1. Ta5Sb4 (space group I4/m, #87): r²SCAN magnetic moment 0.00 μ_B/atom
2. CuMg4AsS3 (space group P3m1, #156): HSE06 magnetic moment 0.00 μ_B/atom
3. Li2TlIn (space group Fm-3m): PBEsol magnetic moment 0.00 μ_B/atom
4. Ag2SiP2 (space group I-42d, #122): r2SCAN+rVV10 magnetic moment 0.00 μ_B/atom
5. HfBeB (space group P-6m2, #187): PBE magnetic moment 0.00 μ_B/atom
6. LaThB2N2 (space group Amm2, #38): r²SCAN magnetic moment 0.00 μ_B/atom
7. ordered TlI1.5Br0.5 (space group Cmcm, #63): r2SCAN+rVV10 magnetic moment 0.00 μ_B/atom
8. HfCrSi (space group Pnma, #62): r²SCAN magnetic moment 0.00 μ_B/atom
9. silver(II,III) oxide (Ag3O4) (space group Cmmm, #65): r²SCAN magnetic moment 0.00 μ_B/atom
10. TiPtZn2 (space group Fm-3m, #225): r2SCAN+rVV10 magnetic moment 0.00 μ_B/atom
11. Cs2Cd3As3 (space group P4/nmm, #129): r²SCAN magnetic moment 0.00 μ_B/atom
12. LuOs3B (space group Pm-3m, #221): r²SCAN (remark: the magnetic order is undecided) magnetic moment 0.11 μ_B/atom
13. RbW4S8 (space group P-1, #2): r2SCAN+rVV10 magnetic moment 0.00 μ_B/atom
14. MoP (space group I41md): r²SCAN magnetic moment 0.00 μ_B/atom
15. Sc6IrSb2 (space group P-62m): PBE magnetic moment 0.00 μ_B/atom
16. AcThBiTe (space group P4/mmm): PBEsol magnetic moment 0.00 μ_B/atom
17. Ru2Os6B10H (space group P-3m1, #164): r²SCAN magnetic moment 0.00 μ_B/atom
18. Ir4InSb12 (space group Im-3, #204): r²SCAN magnetic moment 0.00 μ_B/atom
19. LaWRe (space group Imma): r²SCAN magnetic moment 0.00 μ_B/atom
20. Mg2RuH4 (space group Cmcm, #63): r²SCAN magnetic moment 0.00 μ_B/atom
21. CuCrF6 (space group P-1, #2): HSE06 magnetic moment 0.38 μ_B/atom
22. LiPdCu4 (space group Cmmm, #65): r²SCAN magnetic moment 0.00 μ_B/atom
23. LaMg3NiIn (space group Cmcm, #63): r²SCAN magnetic moment 0.00 μ_B/atom
24. Li2CaTiO4 (space group I-42m, #121): r²SCAN magnetic moment 0.00 μ_B/atom
25. Th3In (space group Pm-3m, #221): r²SCAN magnetic moment 0.00 μ_B/atom
26. BaAgSn (space group P6_3/mmc, #194): r2SCAN+rVV10 magnetic moment 0.00 μ_B/atom
27. LiBa2Mg2Sb3 (space group P63/mmc): r2SCAN+rVV10 magnetic moment 0.00 μ_B/atom
28. AcAsS (space group P2_1/m, #11): r2SCAN+D4 magnetic moment 0.00 μ_B/atom
29. Ti4MoRuB4 (space group P4/m, #83): r²SCAN magnetic moment 0.00 μ_B/atom
30. Tl2PdSiS4 (space group I4/mcm): r2SCAN+rVV10 magnetic moment 0.00 μ_B/atom
31. LiPdSb (space group Cmcm): r²SCAN magnetic moment 0.00 μ_B/atom
32. Re2BeSi (space group P4mm, #99): r²SCAN magnetic moment 0.00 μ_B/atom